Calculated properties

formula, space group, theory, volume-normalized absorption cross section of a small nanosphere in water (400–700 nm) [μm²/μm³], volume-normalized absorption cross section of a small nanosphere in water (700–1350 nm) [μm²/μm³]
Ba3Pd2Bi3, Cmcm, r2SCAN+rVV10, 14, 7.1
tetragonal Ca₃Y₅, P4/mmm, DFT (r2SCAN), 33, 6.2
tetragonal Sm₂Pd₂In, P4/mbm, DFT (r2SCAN), 18, 6.8
cubic Cu₂AgSn, Fm-3m, DFT (r2SCAN), 13, 6.9
Pd5AuIn2, Pbam, DFT (r2SCAN), 17, 3.6
orthorhombic Ca₃PtAg₂, Cmmm, DFT (r2SCAN), 39, 6.6
rhombohedral Y₈NSe₄S₃, R-3m, DFT (r2SCAN), 37, 6.6
La2Pd15Ag2, R-3m, DFT (r2SCAN), 16, 5.4
tetragonal Mg₁₂RhIn₃, P4/mmm, DFT (r2SCAN), 10, 2.2
Mo6Co7, R-3m, DFT (r2SCAN), 9.7, 2.9
tetragonal In₇Bi, I4/mmm, DFT (r2SCAN), 5.1, 1.3
hexagonal ScHf₃Zr₂, P-62m, DFT (r2SCAN), 12, 4.6